Computed values

According to r²SCAN+rVV10, tantalum replacing scandium (14-fold site) in orthorhombic Mg5Sc3 (Cmmm, No. 65) (1-in-12 replacement) (remark: doubtful: it includes the strain energy of another functional's geometry) has a substitution energy E_sub of 1.78 eV.

At the OFR2 level, potassium replacing barium in cubic BaYB12 (Fm-3m, No. 225) (1-in-4 replacement) shows a substitution energy E_sub of 1.72 eV.

At the r²SCAN+rVV10+SOC level, tin replacing phosphorus in skutterudite IrP3 (Im-3, No. 204) (1-in-24 replacement) shows a substitution energy E_sub of 2.09 eV.

According to MS-B86bl, Ag substituting for Ir in Y4IrIn (F-43m) (1 in 4) (remark: doubtful: it includes the strain energy of another functional's geometry) has a substitution energy E_sub of 1.31 eV.

At the DFT (LDA) level, Al substituting for Ge in Sn4GeSi3 (Amm2) (1 in 4) (remark: doubtful: it includes the strain energy of another functional's geometry) shows a substitution energy E_sub of 0.54 eV.

According to DFT-PBEsol, palladium replacing lead (site 1 of 2) in orthorhombic Pb3O4 (Pbam, No. 55) (1-in-12 replacement) has a substitution energy E_sub of 1.41 eV.

At the DFT-PBEsol level, Cd substituting for Ga in Pt4GaSn (P4/mmm) (1 in 4) shows a substitution energy E_sub of 2.10 eV.

According to DFT-r2SCAN, arsenic replacing phosphorus in triclinic ordered Sc3PTe1.5S0.5 (P-1, No. 2) (1-in-6 replacement) has a substitution energy E_sub of 0.32 eV.

According to TM, copper replacing aluminum (6-fold site) in δ-Al3Ni2 (P-3m1, No. 164) (1-in-18 replacement) (remark: doubtful: it includes the strain energy of another functional's geometry) has a substitution energy E_sub of 1.57 eV.

At the MACE-MPA-0 (machine-learned potential) level, arsenic replacing palladium (11-fold site) in trigonal Pd2Ge (P31m, No. 157) (1-in-18 replacement) shows a substitution energy E_sub of 1.67 eV.

According to MACE-MPA-0 (machine-learned potential), manganese replacing germanium in L12 Ni3Ge (1-in-8 replacement) has a substitution energy E_sub of 0.68 eV.

At the DFT-r2SCAN level, iron replacing silicon in MgSiO3 ilmenite (1-in-14 replacement) (remark: doubtful) shows a substitution energy E_sub of 5.19 eV.

At the rVV10 level, bromine replacing selenium (site 5 of 5) in monoclinic ordered Sn0.5Ge0.5S0.125Se0.875 (Pm, No. 6) (1-in-14 replacement) shows a substitution energy E_sub of 0.15 eV.

At the DFT (LDA) level, manganese replacing mercury in cinnabar-type HgO (1-in-12 replacement) (remark: doubtful: it includes the strain energy of another functional's geometry) shows a substitution energy E_sub of -2.03 eV.

At the DFT-PBEsol level, germanium replacing gallium (site 2 of 2) in monoclinic InGa2Al3Sb6 (Cm, No. 8) (1-in-6 replacement) (remark: doubtful) shows a substitution energy E_sub of 0.78 eV.

According to DFT-PBEsol, silicon replacing gallium in cubic CrCo2Ga (Fm-3m, No. 225) (1-in-8 replacement) has a substitution energy E_sub of -1.04 eV.

At the r²SCAN+rVV10 level, iron replacing germanium in kesterite-type Cu2ZnGeTe4 (1-in-4 replacement) (remark: doubtful: it includes the strain energy of another functional's geometry) shows a substitution energy E_sub of 0.36 eV.

At the r²SCAN+rVV10 level, iron replacing platinum (site 5 of 5) in triclinic ordered PtSe1.8Te0.2 (P1, No. 1) (1-in-10 replacement) shows a substitution energy E_sub of 0.81 eV.

At the r²SCAN+rVV10 level, B substituting for Cu in CuCNS (P63mc) (1 in 8) shows a substitution energy E_sub of 3.79 eV.

At the DFT-PBEsol level, Mn substituting for Ta (site 2 of 2) in TaIr (Pmma) (1 in 12) shows a substitution energy E_sub of 0.65 eV.

According to DFT-r2SCAN, Au substituting for Hg in Mg3HgSe4 (Pmn21) (1 in 4) has a substitution energy E_sub of 1.70 eV.

At the rVV10 level, tellurium replacing titanium in 1T-TiSe2 (P-3m1, No. 164) (1-in-9 replacement) shows a substitution energy E_sub of 3.85 eV.

At the DFT-r2SCAN level, tungsten replacing tantalum in tetragonal ordered Ta0.5Nb0.5Mo (P4/mmm, No. 123) (1-in-8 replacement) shows a substitution energy E_sub of 0.20 eV.

At the vdW-DF2 level, chromium replacing magnesium (4-fold site) in hexagonal Mg3BN3 (P63/mmc, No. 194) (1-in-18 replacement) (remark: doubtful: it includes the strain energy of another functional's geometry) shows a substitution energy E_sub of 3.01 eV.